ScRu4Sn3 in I4/mmm by r²SCAN -> formation energy -0.38 eV per atom
C$_{12}$H$_{19}$NO$_2$ in #9 by r2SCAN+rVV10 -> formation energy -0.26 eV per atom
AlSiAsSe in #156 by r2SCAN+rVV10 -> formation energy -0.46 eV per atom
YMgAu$_4$ in #12 by r²SCAN -> formation energy -0.68 eV per atom